Task: estimate the r2SCAN+rVV10 result for the band of the antisymmetric deformation of CH3 bonded to C (6 modes per cell) at the reacting site after the step O-H* + Hf(OEt)4 → O-Hf(OEt)3* + EtOH on hydroxylated (101) face of α-cristobalite SiO₂ with 4.9 OH nm⁻² present as single silanols (1.6 nm² cell) (remark: such values missed their lab check in r2SCAN+rVV10; the product may have lower forms).
Answer: harmonic wavenumber of the band's lowest mode 1465 cm-1 and harmonic wavenumber of the band's highest mode 1481 cm-1

Task: estimate the HSE06 ΔSCF result for a Ga atom (bonded to 3 N at 1.87 to 1.89 Å; 3.1 Å from the defect's centre; 1.1 Å into the GaN from the interface at the Ga face (0001) of GaN) at an O vacancy with added F (charge +1; 1.0 Å into the amorphous SiO2 from the interface at the Ga face (0001) of GaN) in a stack of slab of GaN with SiO₂-covered polar faces (remark: atoms' shifts narrowly missed their lab check; one small model of the interface).
Answer: core-level Ga 2p binding-energy shift (relative to the mean line inside the GaN without the defect) 1.50 eV